Within r2SCAN meta-GGA, K1 O4 Ru1 in I4_1/a is found to have a mean vibrational wavenumber of the K sublattice of 120 cm^-1, a mean vibrational wavenumber of the Ru sublattice of 249 cm^-1 and a mean vibrational wavenumber of the O sublattice of 394 cm^-1.
Cu1 Ge4 O12 Tb2 in P-1 was studied in r2SCAN meta-GGA, where its mean vibrational wavenumber of the Tb sublattice equals 141 cm^-1, its mean vibrational wavenumber of the Cu sublattice equals 204 cm^-1, its mean vibrational wavenumber of the Ge sublattice equals 300 cm^-1 and its mean vibrational wavenumber of the O sublattice equals 467 cm^-1.
F6 Mo1 V1 in R-3 was studied in r2SCAN+U, where its mean vibrational wavenumber of the V sublattice equals 326 cm^-1, its mean vibrational wavenumber of the Mo sublattice equals 231 cm^-1 and its mean vibrational wavenumber of the F sublattice equals 306 cm^-1.
Ba3 O9 Ti1 W1 Zn1 in P6_3mc was studied in r2SCAN meta-GGA, where its mean vibrational wavenumber of the Ba sublattice equals 99 cm^-1, its mean vibrational wavenumber of the Zn sublattice equals 163 cm^-1, its mean vibrational wavenumber of the Ti sublattice equals 343 cm^-1, its mean vibrational wavenumber of the W sublattice equals 187 cm^-1 and its mean vibrational wavenumber of the O sublattice equals 399 cm^-1.
Within r2SCAN+rVV10, GaAlSb2 in P-4m2 is found to have a mean vibrational wavenumber of the Ga sublattice of 162 cm^-1, a mean vibrational wavenumber of the Al sublattice of 282 cm^-1 and a mean vibrational wavenumber of the Sb sublattice of 126 cm^-1.
Within r2SCAN meta-GGA, Ca2MgP2 in Cmc21 is found to have a mean vibrational wavenumber of the Ca sublattice of 170 cm^-1, a mean vibrational wavenumber of the Mg sublattice of 260 cm^-1 and a mean vibrational wavenumber of the P sublattice of 232 cm^-1.
MoZn6 in Fm-3m was studied in r2SCAN meta-GGA, where its mean vibrational wavenumber of the Mo sublattice equals 201 cm^-1 and its mean vibrational wavenumber of the Zn sublattice equals 139 cm^-1.
La2FeGeO6 in P-1 was studied in r2SCAN+U, where its mean vibrational wavenumber of the La sublattice equals 126 cm^-1, its mean vibrational wavenumber of the Fe sublattice equals 224 cm^-1, its mean vibrational wavenumber of the Ge sublattice equals 284 cm^-1 and its mean vibrational wavenumber of the O sublattice equals 397 cm^-1.
Within r2SCAN meta-GGA, Cd1 O6 P2 in C2/c is found to have a mean vibrational wavenumber of the Cd sublattice of 129 cm^-1, a mean vibrational wavenumber of the P sublattice of 638 cm^-1 and a mean vibrational wavenumber of the O sublattice of 519 cm^-1.
Within r2SCAN meta-GGA, PdP3O9 in P-1 is found to have a mean vibrational wavenumber of the Pd sublattice of 217 cm^-1, a mean vibrational wavenumber of the P sublattice of 626 cm^-1 and a mean vibrational wavenumber of the O sublattice of 533 cm^-1.
Ga1 Nb1 Pt1 in F-43m was studied in r2SCAN meta-GGA, where its mean vibrational wavenumber of the Nb sublattice equals 205 cm^-1, its mean vibrational wavenumber of the Pt sublattice equals 136 cm^-1 and its mean vibrational wavenumber of the Ga sublattice equals 176 cm^-1.
Within r2SCAN meta-GGA, Fe1 Ga1 Ru1 Ta1 in F-43m is found to have a phonon band center of 197 cm^-1, a Debye characteristic temperature from the first moment of the phonon spectrum of 379 K, a largest gap in the phonon spectrum of 0 cm^-1, a vibrational zero-point energy of 36.7 meV atom⁻¹ and a constant-volume specific heat capacity at 298 K of 0.226 kJ/(kg K).
Al1 Cu2 Ga1 S2 Se2 in C2 was studied in r2SCAN meta-GGA, where its mean vibrational wavenumber of the Cu sublattice equals 116 cm^-1, its mean vibrational wavenumber of the Ga sublattice equals 177 cm^-1, its mean vibrational wavenumber of the Al sublattice equals 317 cm^-1, its mean vibrational wavenumber of the Se sublattice equals 167 cm^-1 and its mean vibrational wavenumber of the S sublattice equals 276 cm^-1.
ZnGeO3 ilmenite was studied in r2SCAN meta-GGA, where its mean vibrational wavenumber of the Zn sublattice equals 175 cm^-1, its mean vibrational wavenumber of the Ge sublattice equals 285 cm^-1 and its mean vibrational wavenumber of the O sublattice equals 494 cm^-1.
I5 Rb6 in C2/m was studied in r2SCAN+rVV10, where its mean vibrational wavenumber of the Rb sublattice equals 62 cm^-1 and its mean vibrational wavenumber of the I sublattice equals 53 cm^-1.
Within r2SCAN meta-GGA, Cs1 N2 V1 in Fd-3m is found to have a mean vibrational wavenumber of the Cs sublattice of 76 cm^-1, a mean vibrational wavenumber of the V sublattice of 378 cm^-1 and a mean vibrational wavenumber of the N sublattice of 434 cm^-1.
Na4 Se4 Sn1 in P-42_1c was studied in r2SCAN+rVV10, where its mean vibrational wavenumber of the Na sublattice equals 148 cm^-1, its mean vibrational wavenumber of the Sn sublattice equals 147 cm^-1 and its mean vibrational wavenumber of the Se sublattice equals 122 cm^-1.
Ca2 P3 Zn2 in C2/m was studied in r2SCAN meta-GGA, where its mean vibrational wavenumber of the Ca sublattice equals 176 cm^-1, its mean vibrational wavenumber of the Zn sublattice equals 138 cm^-1 and its mean vibrational wavenumber of the P sublattice equals 254 cm^-1.
Within r2SCAN+rVV10, monoclinic NbTe2 in C2/m is found to have a mean vibrational wavenumber of the Nb sublattice of 168 cm^-1 and a mean vibrational wavenumber of the Te sublattice of 121 cm^-1.
Cl6 Cs2 Mo1 in Fm-3m was studied in r2SCAN+U+rVV10, where its mean vibrational wavenumber of the Cs sublattice equals 58 cm^-1, its mean vibrational wavenumber of the Mo sublattice equals 188 cm^-1 and its mean vibrational wavenumber of the Cl sublattice equals 165 cm^-1.
PdP3 in Im-3 was studied in r2SCAN meta-GGA, where its mean vibrational wavenumber of the Pd sublattice equals 152 cm^-1 and its mean vibrational wavenumber of the P sublattice equals 299 cm^-1.
Al1 Ba3 H1 O4 in Pnma was studied in r2SCAN meta-GGA, where its mean vibrational wavenumber of the Ba sublattice equals 101 cm^-1, its mean vibrational wavenumber of the Al sublattice equals 490 cm^-1, its mean vibrational wavenumber of the O sublattice equals 358 cm^-1 and its mean vibrational wavenumber of the H sublattice equals 695 cm^-1.
Within r2SCAN+rVV10, Al1 Se2 Tl1 in I4/mcm is found to have a mean vibrational wavenumber of the Tl sublattice of 41 cm^-1, a mean vibrational wavenumber of the Al sublattice of 303 cm^-1 and a mean vibrational wavenumber of the Se sublattice of 134 cm^-1.
Within r2SCAN meta-GGA, Ni4B3 in Pnma is found to have a mean vibrational wavenumber of the Ni sublattice of 222 cm^-1 and a mean vibrational wavenumber of the B sublattice of 528 cm^-1.
Ge4Se3S in P-1 was studied in r2SCAN+rVV10, where its mean vibrational wavenumber of the Ge sublattice equals 133 cm^-1, its mean vibrational wavenumber of the Se sublattice equals 137 cm^-1 and its mean vibrational wavenumber of the S sublattice equals 223 cm^-1.
Al1 Cu1 P2 Se6 in R3 was studied in r2SCAN+rVV10, where its mean vibrational wavenumber of the Cu sublattice equals 123 cm^-1, its mean vibrational wavenumber of the Al sublattice equals 248 cm^-1, its mean vibrational wavenumber of the P sublattice equals 374 cm^-1 and its mean vibrational wavenumber of the Se sublattice equals 145 cm^-1.
Within r2SCAN meta-GGA, Ba1 Ca2 H14 Ti2 in I4/mmm is found to have a mean vibrational wavenumber of the Ba sublattice of 88 cm^-1, a mean vibrational wavenumber of the Ca sublattice of 184 cm^-1, a mean vibrational wavenumber of the Ti sublattice of 300 cm^-1 and a mean vibrational wavenumber of the H sublattice of 1029 cm^-1.
Within r2SCAN meta-GGA, GdPtSb in F-43m is found to have a phonon band center of 113 cm^-1, a Debye characteristic temperature from the first moment of the phonon spectrum of 216 K, a largest gap in the phonon spectrum of 0 cm^-1, a vibrational zero-point energy of 21.0 meV atom⁻¹ and a constant-volume specific heat capacity at 298 K of 0.154 kJ/(kg K).
TiS in P-6m2 was studied in r2SCAN meta-GGA, where its mean vibrational wavenumber of the Ti sublattice equals 264 cm^-1 and its mean vibrational wavenumber of the S sublattice equals 312 cm^-1.
Within r2SCAN meta-GGA, ScGe3 in Cmcm is found to have a mean vibrational wavenumber of the Sc sublattice of 204 cm^-1 and a mean vibrational wavenumber of the Ge sublattice of 148 cm^-1.
F1 O3 V1 Zn1 in P2_1/m was studied in r2SCAN meta-GGA, where its mean vibrational wavenumber of the Zn sublattice equals 157 cm^-1, its mean vibrational wavenumber of the V sublattice equals 379 cm^-1, its mean vibrational wavenumber of the O sublattice equals 446 cm^-1 and its mean vibrational wavenumber of the F sublattice equals 288 cm^-1.
Ca2PtGaO6 in P21/c was studied in r2SCAN meta-GGA, where its mean vibrational wavenumber of the Ca sublattice equals 216 cm^-1, its mean vibrational wavenumber of the Pt sublattice equals 201 cm^-1, its mean vibrational wavenumber of the Ga sublattice equals 213 cm^-1 and its mean vibrational wavenumber of the O sublattice equals 422 cm^-1.